PW6B95-D3(BJ)//ωB97X-D3(BJ) predicts that the reactant complex of the gas-phase ligand exchange Ru(C2H5)Cp(CO)2 + AlH(CH3)2 → RuHCp(CO)2 + Al(C2H5)(CH3)2 (multiplicity = 1) (remark: not checked against measurements) has a ΔH(298 K) relative to separated reactants of -25.0 kJ/mol. PBE0-D3(BJ)//ωB97X-D3(BJ) predicts that the product complex of the gas-phase abstraction Mo(PhEt)2 + OH → Mo(cyclo[C(CHCH3)CHCHCHCHCH])(PhEt) + H2O (doublet; PhEt: ethylbenzene) (remark: not checked against measurements) has a ΔH(298 K) relative to separated reactants of -149.3 kJ/mol. PBE0-D3(BJ)//ωB97X-D3(BJ) predicts that the reactant complex of the gas-phase ligand exchange Si(CH3)3(N(CH3)2) + BH3 → SiH(CH3)2(N(CH3)2) + BH2CH3 (singlet) (remark: not checked against measurements) has a ΔH(298 K) relative to separated reactants of -147.0 kJ/mol. PBE0-D3(BJ)//ωB97X-D3(BJ) gives the pre-reaction complex of the gas-phase ligand exchange Nb(CH₃)₃Cl₂ + AlH₃ → NbH(CH₃)₃Cl + AlH₂Cl (multiplicity = 1) (remark: not checked against measurements) a ΔH(298 K) relative to separated reactants of -74.2 kJ/mol. r²SCAN-D4//ωB97X-D3(BJ) predicts that the post-reactive complex for NbF₅ + Al(CH₃)₃ → Nb(CH₃)F₄ + Al(CH₃)₂F (ligand exchange, gas phase) (multiplicity = 1) (remark: not checked against measurements) has a ΔH(298 K) relative to separated reactants of -161.2 kJ/mol. ωB97M-V//ωB97X-D3(BJ) gives the pre-reaction complex of the gas-phase ligand exchange SiCl(CH₃)₃ + Al(CH₃)₃ → Si(CH₃)₄ + Al(CH₃)₂Cl (multiplicity = 1) (remark: not checked against measurements) a ΔH(298 K) relative to separated reactants of -36.2 kJ/mol. ωB97M-V//ωB97X-D3(BJ) predicts that the reactant complex of the gas-phase abstraction Rh(Me-amd)(CO)2 + H → Rh(CH3NC(CH2)NCH3)(CO)2 + H2 (doublet; Me-amd: N,N'-dimethylacetamidinate) (remark: not checked against measurements) has a ΔH(298 K) relative to separated reactants of -108.2 kJ/mol. PW6B95-D3(BJ)//ωB97X-D3(BJ) gives the post-reactive complex for Al(C₂H₅)₃ + BH₃ → AlH(C₂H₅)₂ + BH₂CH₂CH₃ (ligand exchange, gas phase) (multiplicity = 1) (remark: not checked against measurements) a ΔH(298 K) relative to separated reactants of -176.5 kJ/mol. r²SCAN-D4//ωB97X-D3(BJ) predicts that an intermediate of the gas-phase ligand exchange MoO2Br2 + BCl3 → MoO2BrCl + BBrCl2 (singlet, with both the old and the new bonds) (remark: not checked against measurements) has a ΔH(298 K) relative to separated reactants of 46.0 kJ/mol. PBE0-D3(BJ)//ωB97X-D3(BJ) predicts that an intermediate complex in the ligand exchange RhF₆ + SiH₂Cl₂ → RhClF₅ + SiH₂ClF in the gas phase (quartet, whose only reacting bonds are the old Rh-F and the new Si-F, off the path) (remark: not checked against measurements) has a ΔH(298 K) relative to separated reactants of -67.2 kJ/mol. ωB97M-V//ωB97X-D3(BJ) gives the reactant complex of the gas-phase oxidative addition Ru(tmm)(CO)2 + NH3 → RuH(NH2)(tmm)(CO)2 (singlet; tmm: trimethylenemethane) (remark: not checked against measurements) a ΔH(298 K) relative to separated reactants of -119.2 kJ/mol. ωB97M-V//ωB97X-D3(BJ) gives the pre-reaction complex of the gas-phase oxidative addition Co(CO)₂(NO) + NH₃ → CoH(NH₂)(CO)₂(NO) (multiplicity = 1) (remark: not checked against measurements; spin-contaminated) a ΔH(298 K) relative to separated reactants of -88.5 kJ/mol.